We ran MACE-MPA-0 (machine-learned potential) on Ti8CO (Fm-3m) and found that its bulk elastic modulus is 148 GPa.

We ran DFT (r2SCAN) on PbSe2 (Pnnm) and found that its calculated bandgap energy is 0.59 eV.

We ran PBEsol+DMFT on NaFeO3 (R-3c) (remark: not the ground state) and found that its calculated bandgap energy is 0.45 eV.

We ran MACE-MPA-0 (machine-learned potential) on BaZnTe2O7 (Ama2) (biaxially strained by -1% in the (001) plane) and found that its elastic strain energy is 1.522 meV/atom and its average in-plane normal stress (+ tensile, − compressive) is -1.653 GPa.

We ran hybrid DFT (HSE06) on BeMg2Zn2Te5 (R3m) (+2.4% axial strain in the [1-100] direction) and found that its calculated minimum vertical band gap is 2.520 eV.

We ran DFT (r2SCAN) on BeHg4S3Te2 (R3m) and found that its E_form is -0.23 eV atom⁻¹.

When CuAgZn2 (Fm-3m) is calculated with DFT (r2SCAN), the calculated bandgap energy is 0.00 eV.

We ran hybrid DFT (HSE06) on SrSeF6 (C2/m) and found that its E_form is -2.52 eV atom⁻¹.

When K2Li4BiAs (Pmm2) is calculated with LMBJ, the CBM effective mass is 0.27 m_0.

When Ta2ZnAl (Amm2) (+3% biaxial strain in the (001) plane, other dimensions held) is calculated with HSEsol, the density of states within about 0.2 eV of the Fermi energy is 0.353 states/eV per atom, the ⟨vF⟩ is 4.765 10⁵ m/s, the elastic strain energy is 37.57 meV/atom and the average in-plane normal stress (+ tensile, − compressive) is 11.72 GPa.

We ran r2SCAN+SOC on Sc3N2 (R-3m) and found that its density of states within about 0.2 eV of the Fermi energy is 0.570 states/eV per atom.

We ran MACE-MPA-0 (machine-learned potential) on Ge4S2SeTe (R3m) (remark: without LO-TO splitting) and found that its highest phonon wavenumber at q = 0 (without LO–TO splitting) is 218 cm⁻¹.